amorphous SiO2 with a surface OH density of 4.1 nm⁻², band of the O-H stretch of hydrogen-bonded OH bonded to Mo and Si (one mode per cell) at the reacting site before the step O-H* + O-MoOCl3* → (O)2MoOCl2* + HCl (earlier: MoOCl4 binds at O-H and loses Cl as HCl), 1.5 nm² cell by PBEsol (remark: not checked against measurements; one small patch, and a learned potential made the glass) → IR intensity per cell with the field normal to the surface 110 km/mol
Si(001)-(2×1):H surface, band of the rock of SiH2 bonded to two Si (one mode per cell) at the reacting site before the step H* + H* → H2(g) (with one atom from each of two neighbouring top atoms that aren't dimerised (SiH-H and SiH-H); each site atom also has an outer H), 2.4 nm² cell by PBEsol (remark: not checked against measurements; less sure, as it couples to atoms that were held) → IR intensity per cell with the field normal to the surface 0.0 km/mol
β-Si3N4(0001) functionalized with NH2 at 6.0/nm² and NH at 6.0/nm², band of the bend of NH bonded to two Si (2 modes per cell) at the reacting site before the step Ru(chd)(CO)3 → Ru(chd)(CO)2* + CO (chd = 1,3-cyclohexadiene), 1.5 nm² cell by PBEsol (remark: not checked against measurements; rough, from few k-points) → I_IR per cell (in-plane, x + y) 440 km/mol
hydroxylated (-111)-oriented monoclinic HfO2 surface with 2.3 × 10¹⁴ terminal and 2.3 × 10¹⁴ bridging OH per cm², band of the rock of CH3 bonded to C (mixed with the twist of CH2 bonded to C and Zn; the lower in wavenumber of 2 such; 2 modes per cell) at the reacting site after the step O-H* + ZnEt2 → O-ZnEt* + C2H6, 1.3 nm² cell by r²SCAN+rVV10 (remark: not checked against measurements; the product may have lower forms) → IR intensity per cell with the field normal to the surface 1.2 km/mol
amorphous InGaZnO4 with a surface OH density of 6.9 nm⁻², band of the antisymmetric Zn-O stretch of O bonded to Hf and two Zn (one mode per cell) at the reacting site before the step O-HfCl3* + H2O → O-HfCl2(OH)* + HCl (earlier: HfCl4 binds at O-H and loses Cl as HCl), 1.2 nm² cell by PBEsol (remark: not checked against measurements; one small patch, and a learned potential made the glass; other bonds also changed, which the equation doesn't show; rough, from few k-points) → I_IR per cell (in-plane, x + y) 64 km/mol
hydroxyl-covered (0001) face of alpha-Al2O3 with 15.3 bridged OH groups/nm², band of the bend of OH bonded to two Al (the 2nd highest in wavenumber of 4 such; one mode per cell) at the reacting site after the step O-SiMe3* + ZnEt2 → O-ZnEt* + SiMe3Et (earlier: SiMe3(NMe2) binds at O-H and loses NMe2 as HNMe2), 1.4 nm² cell by PBEsol (remark: not checked against measurements; another conformer than in r2SCAN+rVV10; the product may have lower forms; rough, from few k-points) → I_IR per cell (in-plane, x + y) 480 km/mol